Simulation summary

| compound | symmetry | theory | result |
|---|---|---|---|
| MgBeZn2O4 | I-42m | HSE06 | softest optical mode frequency at q = 0 (negative if unstable) 173.0 cm⁻¹ |
| InZnScY | F-43m | PBEsol | softest optical mode frequency at q = 0 (negative if unstable) 116.9 cm⁻¹; electron mean free path (EMFP) at 300 K 5.168 nm |